First-principles data

r2SCAN+rVV10 gives benzene adsorbed on amorphous SiO2 with 4.1 F per nm² (non-dissociative adsorption, θ = 0.69 nm⁻²) (remark: not checked against measurements; one small patch, and a learned potential made the glass; the surface is metastable, as it has a lower form) an electronic adsorption energy ΔE_ads, exothermic negative of -0.52 eV.